First-principles data

## intermetallic TiTa$_{15}$Pt$_{16}$Ga$_{16}$ [I$\bar{4}$3m]
PBEsol results
D$_{calc}$: 13.51 g/cc
electronic DOS g(E$_F$): 0.29 per eV per atom

## InGaW3O12 [P213]
PBEsol results
D$_{calc}$: 4.96 g/cc
energy relative to competing phases: 57 meV per atom